First-principles data

Within MACE-MPA-0 (machine-learned potential), InZnSiN3 (Cc) (+1.2% biaxial strain in the (001) plane) is found to have a strain-induced change in total energy of 3.430 meV/atom and an average in-plane stress (tensile positive) of 3.667 GPa.

Bi4AsO4Br (C2/m, #12) (uniaxial [100] strain of -2%) was studied in PBE, where its strain-induced change in total energy equals 2.302 meV/atom and its uniaxial stress (tension positive) equals -1.770 GPa.

alpha-PbO2-type TiO2 (+1.5% biaxial strain parallel to (010)) was studied in PET-MAD-S 1.6 (machine-learned potential), where its strain-induced change in total energy equals 5.273 meV/atom and its average in-plane stress (tensile positive) equals 5.553 GPa.

AlIn5N6 (P3m1, #156) (-1.5% biaxial strain parallel to (0001)) was studied in GFN1-xTB (tight binding), where its strain-induced change in total energy equals 3.195 meV/atom and its average in-plane stress (tensile positive) equals -2.111 GPa.